Calculated properties

wurtzite GaN with Zn on 4.17% of the cation sites and Hf on 4.17% of the cation sites, stress-free, one quasi-random Ga44Zn2Hf2N48 cell by r2SCAN+rVV10 (remark: this method missed its lab check) -> basal-plane high-frequency permittivity ε$_∞$,11, 3 ∥ c 5.50, ε$_{zz}$^∞ (z ∥ c) 5.69
wurtzite-type Al$_{0.67}$Sc$_{0.33}$N with boron substituted on 16.7% of the cation sites, (0001) film, biaxial strain ε = +2%, one quasi-random cation arrangement in an Al$_{24}$Sc$_{16}$B$_8$N$_{48}$ cell by r2SCAN+rVV10 (remark: this method missed its lab check) -> basal-plane high-frequency permittivity ε$_∞$,11, 3 ∥ c 5.30, ε$_{zz}$^∞ (z ∥ c) 5.45
wurtzite AlN with Li on 16.7% of the cation sites and Ta on 16.7% of the cation sites, stress-free, one quasi-random Al32Li8Ta8N48 cell by DFT (LDA) (remark: the same calculation in r2SCAN+rVV10 missed its lab check) -> basal-plane high-frequency permittivity ε$_∞$,11, 3 ∥ c 5.78, ε$_{zz}$^∞ (z ∥ c) 6.33
wurtzite-type Al$_{0.67}$Sc$_{0.33}$N with lutetium substituted on 16.7% of the cation sites, unstressed, disorder represented by a single Al$_{24}$Sc$_{16}$Lu$_8$N$_{48}$ quasirandom cell by r2SCAN+rVV10 (remark: this method missed its lab check) -> basal-plane high-frequency permittivity ε$_∞$,11, 3 ∥ c 5.35, ε$_{zz}$^∞ (z ∥ c) 5.61
wurtzite GaN alloyed with Mg and Ti at 16.7% and 16.7% of the cation sites, respectively, (0001) film, biaxial strain ε = -2%, one quasi-random cation arrangement in a Ga$_{32}$Mg$_8$Ti$_8$N$_{48}$ cell by DFT (LDA) (remark: the same calculation in r2SCAN+rVV10 missed its lab check) -> basal-plane high-frequency permittivity ε$_∞$,11, 3 ∥ c 6.16, ε$_{zz}$^∞ (z ∥ c) 6.49
Al$_{0.75}$Sc$_{0.25}$N (wurtzite), Si content 6.25% of cation sites, compensating cation vacancies 2.08% of cation sites, unstressed, disorder represented by a single Al$_{32}$Sc$_{12}$Si$_3$N$_{48}$ quasirandom cell by DFT (LDA) (remark: the same calculation in r2SCAN+rVV10 missed its lab check) -> basal-plane high-frequency permittivity ε$_∞$,11, 3 ∥ c 5.16, ε$_{zz}$^∞ (z ∥ c) 5.43
wurtzite-type AlN with scandium substituted on 8.33% of the cation sites, (0001) film, biaxial strain ε = +3%, one quasi-random cation arrangement in an Al$_{44}$Sc$_4$N$_{48}$ cell by DFT (r2SCAN) (remark: the same calculation in r2SCAN+rVV10 missed its lab check) -> basal-plane high-frequency permittivity ε$_∞$,11, 3 ∥ c 4.46, ε$_{zz}$^∞ (z ∥ c) 4.64
wurtzite ZnO alloyed with Li and B at 4.17% and 4.17% of the cation sites, respectively, unstressed, disorder represented by a single Zn$_{44}$Li$_2$B$_2$O$_{48}$ quasirandom cell by hybrid DFT (HSE06) (remark: the same calculation in r2SCAN+rVV10 missed its lab check) -> basal-plane high-frequency permittivity ε$_∞$,11, 3 ∥ c 3.66, ε$_{zz}$^∞ (z ∥ c) 3.71
wurtzite AlN with Mg on 6.25% of the cation sites and compensating vacancies on 2.08% of the N sites, unstressed, disorder represented by a single Al$_{45}$Mg$_3$N$_{47}$ quasirandom cell by DFT (PBEsol) (remark: the same calculation in r2SCAN+rVV10 missed its lab check) -> basal-plane high-frequency permittivity ε$_∞$,11, 3 ∥ c 4.66, ε$_{zz}$^∞ (z ∥ c) 4.95
wurtzite-type AlN with Sc substituting 16.7% of the cations in c-axis-oriented columns, Al$_{40}$Sc$_8$N$_{48}$ supercell, zero stress by r2SCAN+rVV10 (remark: this method missed its lab check) -> basal-plane high-frequency permittivity ε$_∞$,11, 3 ∥ c 4.61, ε$_{zz}$^∞ (z ∥ c) 4.79
anion-substituted WZ Zn$_{0.67}$Mg$_{0.33}$O ([Se] = 2.08% of anions), unstressed, disorder represented by a single Zn$_{32}$Mg$_{16}$O$_{47}$Se quasirandom cell by DFT (LDA) (remark: the same calculation in r2SCAN+rVV10 missed its lab check) -> basal-plane high-frequency permittivity ε$_∞$,11, 3 ∥ c 4.12, ε$_{zz}$^∞ (z ∥ c) 4.21
wurtzite-phase AlN, -3% biaxial strain in the (0001) plane of the film by r2SCAN+rVV10 (remark: this method missed its lab check) -> basal-plane high-frequency permittivity ε$_∞$,11, 3 ∥ c 4.12, ε$_{zz}$^∞ (z ∥ c) 4.39
wurtzite AlN with Zn on 25% of the cation sites and Ta on 12.5% of the cation sites, stress-free, one quasi-random Al30Zn12Ta6N48 cell by hybrid DFT (HSE06) (remark: the same calculation in r2SCAN+rVV10 missed its lab check) -> basal-plane high-frequency permittivity ε$_∞$,11, 3 ∥ c 4.91, ε$_{zz}$^∞ (z ∥ c) 5.22
wurtzite-type AlN with gadolinium substituted on 16.7% of the cation sites, (0001) film, biaxial strain ε = +1%, one quasi-random cation arrangement in an Al$_{40}$Gd$_8$N$_{48}$ cell by r2SCAN+rVV10 (remark: this method missed its lab check) -> basal-plane high-frequency permittivity ε$_∞$,11, 3 ∥ c 4.86, ε$_{zz}$^∞ (z ∥ c) 4.97
wurtzite-type GaN with lutetium substituted on 8.33% of the cation sites, (0001) film, biaxial strain ε = +2%, one quasi-random cation arrangement in a Ga$_{44}$Lu$_4$N$_{48}$ cell by DFT (LDA) (remark: the same calculation in r2SCAN+rVV10 missed its lab check) -> basal-plane high-frequency permittivity ε$_∞$,11, 3 ∥ c 5.99, ε$_{zz}$^∞ (z ∥ c) 6.05
wurtzite AlN with Nd on 4.17% of the cation sites, stress-free, one quasi-random Al46Nd2N48 cell by DFT (r2SCAN) (remark: the same calculation in r2SCAN+rVV10 missed its lab check) -> basal-plane high-frequency permittivity ε$_∞$,11, 3 ∥ c 4.40, ε$_{zz}$^∞ (z ∥ c) 4.55